Computed values

Task: estimate the r2SCAN result for a (121)-oriented surface of perovskite PrScO₃.
Answer: surface energy 1.33 J/m2

Task: estimate the r2SCAN, without spin-orbit coupling, over all directions result for Lu2 Te3 (Fddd).
Answer: conduction-band effective mass 0.33 m_0

Task: estimate the r2SCAN+rVV10 result for Ag1 Te4 Y5 (I4/m) (temperature: 300).
Answer: Γ_4ph/Γ_total of heat-carrying phonons (r2SCAN+vdW, 300 K) 13.1 % and mean free path above which phonons carry half of the heat at 300 K (Boltzmann transport, r²SCAN) 29.9 nm

Task: estimate the r2SCAN result for Cd1 Te3 Zn2 (Imm2).
Answer: ΔE_f -0.56 eV/atom

Task: estimate the LDA result for Ir2 Mg3 Y4 (P2/m).
Answer: net spin moment 0.00 μB per atom

Q: What does r2SCAN give for C1 Nb3 (Pmmn)?
A: The shear modulus is 91 GPa and the elastic modulus (E) is 238 GPa.

Q: What does phonons alone in r2SCAN, at 300 K give for Ni1 Zn1 Zr4 (I422)?
A: The electron MFP at 300 K from r²SCAN is 1.2 nm.

Q: What does r2SCAN give for Ag3 In1 Sr2 (Cm)?
A: The net spin moment is 0.00 μB per atom.

Q: What does phonons at Γ and the response to a field (r2SCAN+rVV10) give for In2 Te4 Zn1 (I4̄)?
A: The zero-frequency dielectric constant ε(0) given to AMSET is 11.6 and the effective polar phonon energy is 20 meV.

Task: estimate the r2SCAN, from the optical spectrum result for Ag3 Pd6 Sb1 (P2₁/m).
Answer: plasma frequency of the conduction electrons 3.87 eV

Task: estimate the r2SCAN result for Al1 Pd6 Y12 (Im3̄).
Answer: ΔE_f -0.62 eV/atom

Q: What does an optimally tuned hybrid (PBE-based, with a spin-orbit correction) give for Bi2 O5 Ti1 (Cmc2₁)?
A: The computed direct–fundamental bandgap difference (optimally tuned hybrid functional) is 0.02 eV.

Q: What does r2SCAN+DMFT at 600 K with a fixed double counting, paramagnetic, with an assumed rate for phonons give for Mn1 Nb1 Si1 (P6̄2m)?
A: The DMFT-calculated specific electrical resistance at 600 K is 134 μΩ-cm.

Q: What does r2SCAN give for C2 Ga1 Hf4 (P6₃/mmc)?
A: The average volume per atom is 16.2 Å³/atom.

Task: estimate the Boltzmann equation in PET-MAD, on a structure that the potential relaxed and DFT didn't result for As1 Ru1 Te1 (P2₁/c) (temperature: 300).
Answer: average κ_L at 300 K (MLIP, BTE) 19.67 W/mK, phonon thermal conductivity in the direction of highest conductivity at 300 K from Boltzmann transport calculations with an ML potential 20.35 W/mK, lattice thermal conductivity along the least conductive direction at 300 K (BTE, machine-learned potential) 18.37 W/mK, ratio of maximum to minimum directional lattice thermal conductivity at 300 K from the Boltzmann transport equation with a machine learning interatomic potential 1.11, average lattice thermal conductivity without isotope scattering at 300 K from the Boltzmann transport equation with a machine-learned interatomic potential 21.28 W/mK and average phonon broadening relative to mode frequency at 300 K from the BTE with a machine-learning force field 0.25 %

Q: What does r2SCAN+rVV10 give for orthorhombic LaYO₃ (Pnma)?
A: The bulk modulus B_0 is 148 GPa.

Q: What does r2SCAN, harmonic give for As4 Ga4 S1 Zn1 (R3m)?
A: The r2SCAN frequency of the lowest optical mode at Γ (negative values denote imaginary frequencies) is 45 cm^-1, the r2SCAN wavenumber of the highest optical mode at Γ excluding the non-analytical term is 344 cm^-1, the DFT (r2SCAN) frequency of the lowest-lying period-doubling lattice mode (imaginary taken as negative) is 26 cm^-1, the largest imaginary phonon frequency (r2SCAN, given as negative, 0 if none) is 0 cm^-1, the ω_max (r2SCAN) is 360 cm^-1 and the first moment of the normalized r2SCAN phonon density of states is 186 cm^-1.

Experimentally, NiO (Fm-3m) has a thermal conductivity of 20 W/(m K) (ceramic, 300 K, 11.5% porosity).
Q: What does Boltzmann equation in r2SCAN+U give for NiO (Fm-3m) (remark: without scattering by spins)?
A: The ratio of maximum to minimum directional lattice thermal conductivity at 300 K from the Boltzmann transport equation with r2SCAN+U is 1.00, the lowest directional κ_L at 300 K (r2SCAN+U, phonon BTE) is 42.23 W/mK, the κ_l,avg (300 K, phonon BTE, r2SCAN+U) is 42.23 W/mK and the r2SCAN+U direction-averaged lattice thermal conductivity κ_L for 20 nm grains at 300 K is 11.1 W/mK.

Task: estimate the G₀W₀@r2SCAN result for ScZrPt6 (P63/mmc).
Answer: hot-electron lifetime at 2 eV (G0W0) 14.6 fs, single-shot GW inelastic MFP of excited electrons at 2 eV 2.3 nm, single-shot GW inelastic MFP of excited electrons at 5 eV 1.0 nm, quasihole lifetime at 2 eV from one-shot GW 6.9 fs and hole IMFP at 2 eV (G0W0) 1.9 nm

Q: What does B3LYP give for Ge1 O6 Ti2 (P3̄1m)?
A: The computed smallest direct gap is 3.81 eV, the computed E_g^SOC is 3.08 eV, the theoretical density is 4.92 g/cm3 and the decomposition energy (negative if stable) is 194 meV atom⁻¹.

Task: estimate the PBEsol, from the optical spectrum result for Ho3 N1 Sn1 (Pm3̄m) (wavelength: 633, thickness: 10).
Answer: plasma frequency of the conduction electrons 4.27 eV

Q: What does r2SCAN give for O2 Pr2 Se1 (P3̄m1)?
A: The ΔE_f is -3.26 eV/atom.

Task: estimate the r2SCAN result for C3 Hf2 Ti2 (R3̄m).
Answer: ΔE_f -0.90 eV/atom

Task: estimate the r2SCAN+rVV10 result for the (10-11) surface of BaMg5Sb4 (P-3m1).
Answer: surface energy 0.58 J/m2

Q: What does HSE06 give for Ga2 S2 Te1 (I4₁md)?
A: The computed band gap is 3.05 eV.

Q: What does G₀W₀@r2SCAN (with r2SCAN's spin-orbit coupling added) give for HfGeO4 (I41/amd)?
A: The computed min. direct gap (G0W0, incl. SOC) is 6.95 eV and the computed E_g,dir − E_g (G0W0+SOC) is 0.00 eV.

Q: What does r2SCAN give for Fe7 Zr2 (C2/m)?
A: The net spin moment is 1.73 μB per atom.

Task: estimate the r2SCAN, with independent particles result for Cu3 S4 Si1 (I4̄2m).
Answer: imaginary refractive index k of the film at 365 nm 0.29 and 365 nm refractive index (RI) of the film 3.01

Task: estimate the MPB, on r2SCAN+rVV10 with the gap of HSE06 result for CdZnTeSe (R3m).
Answer: minimum waveguide pitch (two guides, λ = 1550 nm) 1491 nm

Task: estimate the r2SCAN, with independent particles result for Li3 O4 V1 (Pmn2₁) (gap: own, wavelength: 1550, height: 310).
Answer: highest principal refractive index n_max (1550 nm) 1.96

Task: estimate the LDA result for Ba1 O1 Te1 Zn1 (P6₃mc) (compare: mixture).
Answer: LDA equilibrium volume 24.12 Å³/atom and E_f (LDA) -1.771 eV/atom

Q: What does r2SCAN give for Co1 Ni1 Zr2 (Fm3̄m)?
A: The shear modulus is 49 GPa and the elastic modulus (E) is 131 GPa.